According to r2SCAN, Cd on Ga's site next to interstitial Ga in wurtzite GaN (space group P63mc) (charge 0, atom: Ga with 3 N at 1.93 to 2.07 Å, 5 Ga at 2.27 to 2.59 Å and 1 Cd at 2.71 Å, part of the defect) has a ground-state Bader charge of Ga of 0.81 e and a change in Ga Bader charge relative to the perfect crystal of -0.80 e.
At the DD-r2SCAN level, a Hᵢ center in c-BAs (spin state with total moment 1 μB for defect charge 0 and 0 μB for defect charge -1, metastable form of the defect at charge 0) shows an offset ΔQ of the potential energy curve minima for charge states 0 and -1 of 1.90 amu^½ Å and a peak atomic displacement for the 0/-1 charge-state pair of 0.43 Å.
According to LAK on r2SCAN geometries, heavily doped InAs (F-43m) with 3.12% substitution of In by Hg ([Hg] = 5.6×10²⁰ cm⁻³) (ordered doping with neutral centers, lattice parameters constrained to undoped r2SCAN+rVV10 values, excluding spin-orbit coupling) (remark: not checked against measurements) has a penetration of the Fermi level into the valence band of the impurity-free host with as many holes in a uniform negative background of 0.175 eV.
At the RPBE on r2SCAN+rVV10 geometries level, a shorted capacitor of tetragonal (P4mm) PbZr0.5Ti0.5O3 (001) between Co-ended CoAl(001) electrodes (16 cation planes thick, ending in (Zr,Ti)O2 below and PbO above, ordered alloy, CsCl-type CoAl strained to fit the film, abrupt single-domain model, polarized toward the top interface) (remark: the same calculation in HSE06 missed its lab check; sensitive to spin; a band edge may be pinned at the Fermi level) shows an electron barrier Φe at the interface with negative bound polarization charge of 1.20 eV, an electron injection barrier at the electrode to which the polarization points of 0.30 eV, a Φp (P pointing away from the interface) of 1.31 eV and a φBp at the interface where P points from the film into the electrode of 2.20 eV.
At the r2SCAN on HSE06 geometries level, an Al_Ge center in quartz-type GeO₂ (charge 0, spin 1/2, about C1 symmetry, nucleus: Ge with 4 O at 1.73 to 1.75 Å, 3.71 Å from the atom with the most spin) (remark: HSE06, which gave the structure, may spread the hole too far) shows a germanium-73 quadrupole coupling constant (QCC) of -12.8 MHz and a net spin within the atom's Voronoi cell of 0.000 electrons.
According to CCSD(T)//ωB97X-D3(BJ), gaseous Pt(CO)2(NCMe) (name: (acetonitrile)dicarbonylplatinum) (remark: not checked against measurements; the ion may have a lower form) has an adiabatic electron affinity for forming the anion as weakly bound fragments of 0.99 eV.
According to r2SCAN, an O vacancy holding one H (charge +1) in amorphous GaZnO_x (Ga/Zn = 5/1) (remark: not checked against measurements; a learned potential made the glass; with the core hole its sign may differ; some sites include a lasting rearrangement of the glass) has a 1σ scatter in the initial-state O 1s XPS binding-energy shift among 24 sites, each averaged over the O within 4 Å of the defect, relative to the same atoms without it of 0.09 eV.
At the DD-PBE0 on r2SCAN+rVV10 geometries level, a perovskite CaTiO₃ supercell of 8 formula units with 1 Ti replaced by Sc and 1 H added interstitially (stress-free P1 structure, lowest-energy arrangement identified) (remark: not checked against measurements) shows a computed electronic band gap of 4.0 eV.